First-principles data

Formula  Space group  System  Method  Remark  Result
TiTaGe2 (titanium tantalum germanide)  Amm2  -  PBE  -  unit-cell parameter a 8.488 Å; lattice parameter b 3.032 Å; cell length c 5.192 Å; D_calc 9.299 g/cc; mean distance to the closest neighbouring atom 2.730 Å; shortest nearest-neighbor distance 2.716 Å
Mg3ZnS4  P-6m2  In substituting for Zn, 1 in 4  HSEsol  doubtful  M_tot per cell 0.500 Bohr magnetons; maximum spin magnetic moment on a single atom 0.174 Bohr magnetons
InGa4P5 (indium gallium phosphide)  Imm2  (100) surface plane, 5.9 Å film  PBE  -  mean distance to the closest neighbouring atom 2.382 Å; slab thickness d between the centres of the outermost atoms 4.599 Å; shortest nearest-neighbor distance 2.341 Å
rock-salt ScN  Fm-3m  (001) surface, 6.7 Å film  r2SCAN  -  valence band maximum below the vacuum level 3.61 eV